Simulation summary

With DFT (LDA), we obtain for wurtzite indium arsenide (space group P63mc) (under biaxial strain of -1.2% in the (11-20) plane) a strain component in the direction normal to (11-20) of 1.030 %.

With DFT-PBEsol, we obtain for ordered CdS0.5Se0.5 (space group P3m1) (under biaxial strain of +0.75% in the (11-20) plane) a strain component in the direction normal to (11-20) of -0.830 %.

With DFT (LDA), we obtain for beta-quartz silica (under biaxial strain of +2% in the (11-20) plane) a strain component in the direction normal to (11-20) of -2.120 %.

Calculations on YLuO3 (space group R32) (-1% biaxial strain in the (11-20) plane) with DFT-PBE yield a strain component in the direction normal to (11-20) of 0.823 %.